{"compound": "AgCu2AsSe4", "space_group": "I-42m", "method": "MACE-MPA-0 (machine-learned potential)", "K0 [GPa]": 50}